First-principles data

InAl2B3N6 (Cm, no. 8), neutral native boron interstitial (B_i), 36-atom supercell, referenced to the pure elements / HSE06 (remark: doubtful: it includes the strain energy of another functional's geometry) / defect formation energy 2.15 eV
cobalt chromium phosphide (CoCrP2) (P2_1/m, no. 11), (001) surface, 5.8 Å thick film / N12 / work function 5.08 eV
Sr4FeSbO8 (Cmmm, no. 65), substitutional arsenic on the oxygen site (As_O) (next to 1 Fe), substituted fraction x = 1/16 / PBEsol+DMFT (remark: not the ground state) / largest lasting moment of a d shell in the paramagnet 4.700 μB / largest instantaneous moment of a d shell 4.729 μB
intermetallic Ru2Co3Cu5 (P-6m2, no. 187), substitutional platinum on the ruthenium site (Pt_Ru), x_Pt = 16.7% / PBEsol / lattice constant a 2.571 Å / lattice constant c 20.37 Å / mean distance from the doped site to its 12 nearest neighbours 2.564 Å / change in volume per atom 0.913 %